First-principles data

Task: estimate the HSE06 on r2SCAN+rVV10 geometries result for a Pca2_1 Hf0.5Zr0.5O2 (101) slab in vacuum (8 cation layers) (polar axis c, Hf and Zr in alternate planes, at +1.5% biaxial strain, with 1 × (OH⁻ added on the positive face and H⁺ added on the negative face) per 38 Å² cell) (remark: not checked against measurements; sensitive to the arrangement of H; the k-mesh can miss a band edge).
Answer: ionisation energy of the positively polarised face 7.68 eV, IP (P⁻ surface) 5.93 eV, electron affinity E_vac − EC on the side with positive bound polarization charge 3.14 eV, P− surface electron affinity 1.39 eV and calculated band gap (counting any surface states) 4.54 eV

Task: estimate the HSE06 on r2SCAN+rVV10 geometries result for an isolated slab with 6 metal-atom layers built from bulk non-polar Pbcn ZrO2 in the (100) orientation (indexed on a 5.0 × 5.6 × 5.2 Å cell, with 1 HF taken up on each face per 29 Å² cell) (remark: this method missed its lab check; the Pbcn crystal isn't quite a minimum; sensitive to the arrangement of H; the k-mesh can miss a band edge).
Answer: bulk-referenced ionization potential (average of the two surfaces) 9.29 eV

Task: estimate the HSE06 on r2SCAN+rVV10 geometries result for a freestanding anatase (I41/amd) TiO2 (110) slab with 12 cation layers (with 3 H2O taken up on each face per 25 Å² cell) (remark: not checked against measurements; some molecules are loosely bound and turn easily; sensitive to the arrangement of H; the k-mesh can miss a band edge).
Answer: E_vac − E_VBM at the surface with the higher E_vac 6.96 eV, ionisation potential referenced to the lower of the two faces' vacuum levels 6.89 eV, electron affinity of the surface with the higher vacuum level 3.07 eV, electron affinity relative to the lower of the film's two vacuum levels 3.00 eV and calculated band gap (counting any surface states) 3.89 eV

Task: estimate the r2SCAN+rVV10 result for a free-standing (111) film of 6 cation layers cut from monoclinic (P21/c) HfO2 (bare, doped with 2 N for O and 1 O vacancy per 49 Å² cell, dopants in the outermost cation layer) (remark: not checked against measurements; the k-mesh can miss a band edge).
Answer: vacuum level on the side nearer the dopants minus the valence band edge energy 6.17 eV, ionization potential on the side away from the dopants 6.89 eV, E_vac − E_CBM at the surface near the dopants 2.30 eV, electron affinity of the far surface 3.02 eV and calculated band gap (counting any surface states) 3.87 eV